Formula; Symmetry; System; Functional; Remark; Result
Rb₂PtC₂; P-3m1; absolute temperature 300 K; r2SCAN; -; "a-axis lattice thermal conductivity of a single 100 nm grain 1.1 W/m·K; grain-interior phonon thermal conductivity parallel to b at 100 nm grain size 1.1 W/m·K; κL along c in a single 100 nm grain 14 W/m·K"
SrHfWO₆; P-31c; absolute temperature 300 K; r2SCAN; -; "lattice contribution to the thermal conductivity 3.8 W/m·K; isotopically pure lattice thermal conductivity 3.8 W/m·K; κ_lat (grain size 100 nm) 2.7 W/m·K; lattice component of thermal diffusivity 1.7 mm²/s; CV per unit volume 2.17 MJ/(m³ K); Cv-weighted anharmonic phonon linewidth as % of frequency 2.7"
EuFe₂P₂; I4/mmm; -; r2SCAN; -; "Eu RMS displacement per axis at 298 K 0.089 angstrom; Fe RMS displacement per axis at 298 K 0.078 angstrom; P RMS displacement per axis at 298 K 0.083 angstrom"
LaCoTeO₆; P312; -; r²SCAN+U; -; "mean on-site force constant Φii of La 152 N/m; mean on-site force constant Φii of Co 493 N/m; mean on-site force constant Φii of Te 736 N/m; mean on-site force constant Φii of O 239 N/m"
HfFeIrAl; F-43m; electrons; r²SCAN with spin–orbit coupling; The undoped crystal's own electrons and holes change the coefficient by 10 μV/K or more up to 10¹⁹ per cm³ at 600 K and up to 10²⁰ at 900 K, and the second set's often at heavier doping and lower temperature too. Those values, of which some even have their sign reversed, hang on the gap, and on giving electrons and holes the same relaxation time. HSE06 gives these bands a gap of 1.40 eV; "thermoelectric power (TEP) at 300 K with doping of 1e+18 per cubic centimetre -674 uV/K; thermoelectric power (TEP) at 300 K with doping of 1e+19 per cubic centimetre -477 uV/K; thermoelectric power (TEP) at 300 K with doping of 1e+20 per cubic centimetre -281 uV/K; thermoelectric power (TEP) at 300 K with doping of 1e+21 per cubic centimetre -103 uV/K"
sodium nickel carbonophosphate; P2₁/m; -; r²SCAN+U; -; "minimum C–O interatomic distance 1.28 angstrom; minimum P–O interatomic distance 1.53 angstrom; minimum Ni–O interatomic distance 2.03 angstrom; minimum Na–O interatomic distance 2.27 angstrom"
Co₂Mn₃O₈; Pmn2₁; absolute temperature 600 K; r²SCAN+U; -; "a-axis phonon thermal conductivity κph 10 W/m·K; lattice thermal conductivity κl in the b direction 9.9 W/m·K; c-axis lattice thermal conductivity 4.7 W/m·K"
CsTe₂O₆; R-3m; -; r2SCAN; -; E_f -1.29 eV/atom
YMn2O5; Pbam; -; r²SCAN+U; without LO-TO splitting; top zone-centre optical mode 716 cm^-1
Cu₂HgSnS₄; Pmn2₁; -; r²SCAN with spin–orbit coupling; The undoped crystal's own electrons and holes change the coefficient by 10 μV/K or more up to 10¹⁹ per cm³ at 300 K, up to 10²⁰ at 600 K and up to 10²⁰ at 900 K, and the second set's often at heavier doping and lower temperature too. Those values, of which some even have their sign reversed, hang on the gap, and on giving electrons and holes the same relaxation time. r2SCAN usually makes a gap too narrow. HSE06 gives these bands a gap of 0.74 eV; "intrinsic σ/τ at 300 K 0.49 ×10¹⁸ per Ω m s; intrinsic σ/τ at 600 K 1.6 ×10¹⁸ per Ω m s; intrinsic σ/τ at 900 K 3.1 ×10¹⁸ per Ω m s"
BaLaAgTe2Se; Cmcm; -; r²SCAN with spin–orbit coupling; -; "undoped a-axis Seebeck coefficient at 600 K -99 uV/K; undoped a-axis Seebeck coefficient at 900 K -124 uV/K; undoped thermopower at 600 K with ∇T along b 128 uV/K; undoped thermopower at 900 K with ∇T along b 87 uV/K; undoped c-axis Seebeck coefficient at 600 K -458 uV/K; undoped c-axis Seebeck coefficient at 900 K -365 uV/K"
LiHC₂O₂; P-1; -; r2SCAN; -; "rms displacement of Li along the a axis at 298 K 0.145 angstrom; root mean square displacement (RMSD) of Li along the crystallographic b axis at 298 K 0.123 angstrom; u_rms,∥c(Li, 298 K) 0.118 angstrom; rms displacement of H along the a axis at 298 K 0.279 angstrom; root mean square displacement (RMSD) of H along the crystallographic b axis at 298 K 0.141 angstrom; u_rms,∥c(H, 298 K) 0.171 angstrom"